formula & space group & system & method & remark & lowest mode-I Griffith critical stress intensity K$_G$ among all crack-front directions [MPa m^0.5] & highest mode-I Griffith critical stress intensity K$_G$ among all crack-front directions [MPa m^0.5] \\
\hline
cubic Al1 N1 & No. 216 & cleavage along the (100) plane & r2SCAN & this method missed its lab check; may depend on the slab's thickness; leaves out plastic flow and lattice trapping & 1.57 & 1.64 \\
cubic Al1 Ru1 & No. 221 & cleavage along the (311) plane & r2SCAN & this method missed its lab check; r2SCAN probably overstates the clean faces' magnetism; leaves out plastic flow and lattice trapping & 1.33 & 1.35 \\